Computed values

NbTa5C4(11-2) surface (C2/m) | PBEsol | surface energy: 2.43 J/m^2
Cu2Pt3Sr (P6/mmm) | r²SCAN+rVV10 | B0: 156 GPa
Au2CaP4 (Fddd) | r²SCAN | net magnetization: 0.00 μB per atom
BeCdO2 (I-42d) | r²SCAN+rVV10 | shear modulus of elasticity: 60 GPa | Young's modulus of elasticity: 161 GPa
V4C3 (Cmmm), (201) surface | r²SCAN | electron work function: 4.25 eV
tarbuttite (zinc hydroxyphosphate) | r²SCAN+rVV10 | ρ: 4.22 g/cm^3 | energy above the convex hull of competing phases: -20 meV/atom | cohesive energy of the solid: 4.57 eV/atom; vs measured: density = 4.12 g/cm³ (tarbuttite, measured specific gravity)
TiNb3O6 (R-3) | r²SCAN | calculated lowest direct bandgap: 0.89 eV
ZnLa3O (Imma) | r²SCAN | ρ: 6.56 g/cm^3 | energy above the convex hull of competing phases: 16 meV/atom | cohesive energy of the solid: 4.58 eV/atom | total density of states (TDOS) at EF: 0.64 per eV per atom